Calculated properties

Sr5Ag2In [I4/mcm] / r²SCAN / principal EFG component V_zz at the In site 0.91 ×10²¹ V/m² / asymmetry parameter of the electric field gradient at In 0.00 / In quadrupolar coupling magnitude 17.0 MHz / highest nuclear quadrupole resonance frequency of indium 2.83 MHz
Sr7Hf(BO3)6 [R-3], Sr_Hf / r2SCAN with HSE06 band edges (remark: further charges may be stable) / (-1/-2) thermodynamic transition level above the valence band edge 2.08 eV / (-1/-2) thermodynamic transition level below the conduction band edge 4.04 eV
clinopyroxene zinc metasilicate [C2/c], v_Zn, site multiplicity 4, Wyckoff letter e, coordinates 0 0.77 0.25 / r2SCAN with HSE06 band edges / (+3/+2) thermodynamic transition level above the valence band edge 0.16 eV / (+3/+2) thermodynamic transition level below the conduction band edge 5.39 eV
NbP(001) (I41md)/Zn3Mo2O9(001) (P21/m) / r2SCAN+rVV10 / interfacial dipole shift 0.11 eV
Ba3(VO)2(PO4)4 [P-1], La_Ba, Wyckoff position 2i (0.42, 0.79, 0.41), chemical potentials set by the decomposition products / r2SCAN with HSE06 band edges (remark: further charges may be stable) / formation energy in the +1 charge state with the Fermi level at the valence band maximum -1.23 eV / formation energy in the 0 charge state with the Fermi level at the valence band maximum 0.96 eV
CeZr2MoO8 [Cmmm] / r2SCAN+U shifted to the HSE06 gap / α_direct at λ = 589 nm 25 per μm
MgMnSc2O6 [R-3] / r2SCAN + spin-orbit coupling / m_orb(Mn) for M ∥ c -0.014 Bohr magnetons / manganese orbital moment m_orb for S ∥ a -0.014 Bohr magnetons
Ca5Sn2Bi [I4/mcm] / r²SCAN / E_above_hull 0.0 meV per atom / E_coh 3.26 eV per atom / formation energy per atom including spin-orbit coupling -0.849 eV per atom
FeH2P2O7 [C2/c], at 300 K / r2SCAN+U / median lifetime of the phonons responsible for heat conduction 5.7 ps
Fe2Rh5Ge [Pbam] / r2SCAN + spin-orbit coupling / iron orbital moment m_orb for S ∥ a 0.061 Bohr magnetons / m_orb(Fe) for M ∥ c 0.063 Bohr magnetons
TiGe2(010) (Fddd)/AuSn(0001) (P63/mmc) / r2SCAN+rVV10 / work of separation 1.62 J m⁻² / work function of TiGe2 minus that of AuSn 0.57 eV
Pd8AuSb2 [C2/m] / r²SCAN / principal EFG component V_zz at the Au site -6.98 ×10²¹ V/m² / asymmetry parameter of the electric field gradient at Au 0.21 / Au quadrupolar coupling magnitude 92.4 MHz / highest nuclear quadrupole resonance frequency of gold 46.5 MHz